Simulation summary

crystal  space group  case  functional  film's refractive index n at 248 nm  film's extinction coefficient k at 248 nm
BaSrZnMoO6  F-43m  gap: HSE06, wavelength: 248, period: 100, width: 30, height: 150  PBEsol with the gap of HSE06, with independent particles  3.04  0.98
TaOsSb  F-43m  gap: HSE06, wavelength: 248, period: 100, width: 30, height: 150  r²SCAN with the gap of HSE06, with independent particles  3.73  2.73
ordered Cs₂Mg₀.₇₅Zn₂.₂₅Te₄  P2  gap: HSE06, wavelength: 248, period: 100, width: 30, height: 150  r²SCAN with the gap of HSE06, with independent particles  2.82  1.62
Ti2WO6  Cm  gap: HSE06, wavelength: 248, period: 100, width: 30, height: 150  r²SCAN+U with the gap of HSE06, with independent particles  2.27  1.50
Nb2 O7 Tl2  Imma  gap: HSE06, wavelength: 248, period: 100, width: 30, height: 150  r²SCAN with the gap of HSE06, with independent particles  3.14  1.78
Ag2 Be1 Se4 Si1  I4̄2m  gap: HSE06, wavelength: 248, period: 100, width: 30, height: 150  r²SCAN with the gap of HSE06, with independent particles  3.15  1.12
Hf1 Ir1 Pt1 Sb2 Sc1  Pmm2  gap: HSE06, wavelength: 248, period: 100, width: 30, height: 150  r²SCAN+rVV10 with the gap of HSE06, with independent particles  2.91  2.03
O6 Ti1 V2  P4₂/m  gap: HSE06, wavelength: 248, period: 100, width: 30, height: 150  r²SCAN+U with the gap of HSE06, with independent particles  3.14  1.19